thermal ALD of Ni2Si on Ni-terminated δ-Ni2Si(100) (axes b < a < c) from Ni(dmap)2, then Si2H6, doses: 10 Pa for 2 s then 100 Pa for 10 s, with 5 s purges, dmap: 1-dimethylamino-2-propoxide / a mean-field microkinetic model on RPBE//rev-vdW-DF2 (worse than guessing on published processes) (remark: this model missed its lab check; growth from the precursor alone may be false; the model has no sink for the precursor's carbon, so any that stays limits growth; saturation is unsure, as dense layers rebuild the surface; no growth of Ni2Si, with solid C favoured; that may be false, as this functional puts deposition too far uphill; not yet steady) / net number of Si atoms deposited per unit area per cycle at 400 °C: 0.00 atoms/nm²